Computed values

## Ba- and Ta-codoped o-Hf<sub>0.5</sub>Zr<sub>0.5</sub>O<sub>2</sub> (Pca2₁), Ba at 3.12% and Ta at 6.25% of the cation sublattice, zero stress, one Zr<sub>15</sub>Hf<sub>14</sub>Ta<sub>2</sub>BaO<sub>64</sub> SQS supercell, coherent switching path through the t-phase
LDA results
remark: not checked against measurements
ΔE<sub>sw</sub> (switching barrier): 49.5 meV per formula unit
energy of the switched state referenced to the as-built state, dopants staying on the same sites: -7.7 meV per formula unit
half the switched polarization along c: 57.0 μC cm⁻²

## silicon-doped wurtzite Al<sub>0.75</sub>Sc<sub>0.25</sub>N (6.25% of the cation sites) with 2.08% compensating cation vacancies, (0001)-oriented film at -1% biaxial strain, single Al<sub>32</sub>Sc<sub>12</sub>Si<sub>3</sub>N<sub>48</sub> special quasirandom structure, lowest unconstrained polarization-switching path found for 48 formula units
PBEsol results
remark: not checked against measurements
ΔE<sub>sw</sub> (switching barrier): 70.7 meV per formula unit